We ran PBEsol ΔSCF on r2SCAN+rVV10 geometries on a surface Mo atom (bonded to H, O and 10 Mo; 1.1 Å below the adsorbate-free surface's top heavy atom) beside reacted HCl (split into Cl (on Mo) and H (on Mo)) on p(2×1)-O/Mo(110) (0.5 ML, threefold hollow) (adsorption density 0.89 nm⁻²) (remark: other products may be lower) and found that its Fermi-referenced Mo 3d5/2 XPS binding energy calibrated to a single measured peak is 228.07 eV and its Mo 3d5/2 core-level shift with respect to the substrate line is 0.17 eV. We ran r2SCAN+rVV10 on a Pca2_1 ZrO2 (100) slab in vacuum (6 cation layers) (polar along c, each face carrying 2 NH3 per 26 Å² surface cell) (remark: not checked against measurements) and found that its relative polar displacement (film center/bulk, along P_bulk) is 84 %, its modulus of the in-plane polar displacement u_IP (cations relative to anions, slab centre) is 0.243 Å and its size of the out-of-plane polar shift between the cation and anion sublattices in the middle of the film is 0.000 Å. When interstitial Zn in HfZrO4 [P-1] (an ordered alloy, with the pure elements as reservoirs) is calculated with HSE06 hybrid DFT (remark: a lower state may be missing; not checked against measurements), the formation energy with the Fermi level at midgap is 1.71 eV, the preferred defect charge q with the electron chemical potential at mid-gap is 2 e, the E_form at the VBM (q = +2) is -3.74 eV and the E_form at the VBM (q = 0) is 4.86 eV. We ran r2SCAN+rVV10//rev-vdW-DF2 on the reaction 3/2 Mo3Si(s) + MoF6(g) → 11/2 Mo(s) + 3/2 SiF4(g) (remark: this method missed its lab check, putting depositions too far uphill) and found that its reaction energy without zero-point or thermal corrections is -4.44 eV, its Gibbs free energy of reaction at 200 °C and 1 bar partial pressure of each gas is -4.76 eV, its Gibbs free energy of reaction at 300 °C and 1 bar partial pressure of each gas is -4.83 eV and its Gibbs free energy of reaction at 400 °C and 1 bar partial pressure of each gas is -4.90 eV. When the aqueous conversion of [Ga(C3H7NO2)(OH)(H2O)4]²⁺ (octahedral, singlet, ligand bound by 1 carboxyl O, protonated at amine N) to [Ga(C3H7NO2)(OH)(H2O)3]²⁺ (octahedral, singlet, ligand bound by 2 carboxyl O, protonated at amine N) (balanced by liquid water; ligand, in any protonation state: β-alaninate) is calculated with ωB97M-V/SMD//B3LYP-D4 with no outer waters (remark: not checked against measurements), the standard Gibbs energy difference (products − reactants) at 25 °C is 0.8 kJ/mol. When an isolated neutral Kr–In atom pair (lowest electronic state found, classical scattering, repulsive part of the potential, Kr projectile on a stationary In target, lab-frame energy) is calculated with scalar-relativistic r2SCAN (remark: not checked against measurements), the elastic stopping cross section at 173 eV is 430 eV Å², the elastic stopping cross section at 519 eV is 798 eV Å², the elastic stopping cross section at 1730 eV is 1490 eV Å² and the elastic stopping cross section at 5189 eV is 2330 eV Å². When Hf(OiPr)4 adsorbed on Si(100)-(2×1), with one OH and one H on each dimer, and every OH on the same side of the row (molecular adsorption, coverage 0.42 nm⁻²) is calculated with r2SCAN+rVV10, the shortest bond length between an Hf atom of the adsorbate and an O atom of the surface is 2.35 Å, the shortest H···O hydrogen-bond distance (surface O-H donor) is 1.61 Å, the largest Δd(Hf-O) on adsorption is 0.078 Å and the largest Δd(C-O) on adsorption is 0.020 Å. We ran r2SCAN+rVV10 on aniline adsorbed on bare Si0.5Ge0.5(100), with buckled dimers (p(2×2)) (coverage 0.82 per nm², intact) (remark: one random arrangement of the alloy) and found that its adsorbate charge state from Bader charge analysis (net charge, electron gain negative) is -0.02 e and its adsorption-induced change in vacuum level, ΔE_vac is -0.95 eV.